First-principles data

| Compound | System | Theory | Remark | k_B T² d ln k/dT for the reaction from the adsorbed state at 250 °C [eV] | lg(k/s⁻¹) for the reaction starting from the adsorbed state, 250 °C | log10 of the backward rate constant (s⁻¹) at 250 °C | log10 of the reactive uptake coefficient at 250 °C |
|---|---|---|---|---|---|---|---|
| non-crystalline SiO2 with 4.1 surface OH groups per square nanometer | reaction O-H* + SiMe3(OMe) → O-SiMe3* + MeOH (SiMe3(OMe) = methoxytrimethylsilane), 10 Pa gas pressure, 1.45 nm² cell | transition-state theory on optB88-vdW//r²SCAN+rVV10 | r2SCAN+rVV10 missed its lab check on sticking probabilities; one patch of a glass that a learned potential made; the slab has a lower form | 1.53 | -3.3 | -1.3 | -10.4 |